| Formula | Symmetry | System | Functional | Remark | Formation energy [eV] |
|---|---|---|---|---|---|
| In2AlP3 | C222 | neutral P interstitial, 24-atom cell, from the pure elements | SCAN+rVV10 | doubtful: it includes the strain energy of another functional's geometry | 3.4 |
| In6P4AsSb | C2 | neutral O interstitial, 36-atom cell, μ_i = μ_i(pure element) | optB86b-vdW | doubtful: it includes the strain energy of another functional's geometry | -1.6 |
| Mg5Pt3 | P-1 | neutral Mg vacancy (site 2 of 3), 32-atom cell, Pt-rich growth conditions | PET-OMat-S (machine-learned potential) | - | 0.9 |
| Na2ZrF6 | P-31m | neutral Ar interstitial, 27-atom cell, from the pure elements | MACE-MPA-0 (machine-learned potential) | - | 2.0 |
| In2GaAlSb4 | Pm | neutral Sb vacancy (site 5 of 8), 32-atom cell, from the pure elements | PET-OMAD-S+D3(BJ) (machine-learned potential) | - | 1.9 |
| Ti3Ta2NbRu6 | P-3m1 | neutral Nb-on-Ru antisite (next to 1 Nb, 3 Ta and 4 Ti), 36-atom cell, from the pure elements | r2SCAN meta-GGA | - | 0.0 |
| Ga8N7P | Cm | neutral Ga vacancy (site 5 of 6), 32-atom cell, μ_i = μ_i(pure element) | MACE-MPA-0 (machine-learned potential) | - | 3.9 |
| Y2Ni3Cu | P63/mmc | neutral Cu-on-Y antisite, 36-atom cell, from the pure elements | r²SCAN+rVV10 | doubtful: it includes the strain energy of another functional's geometry | 0.6 |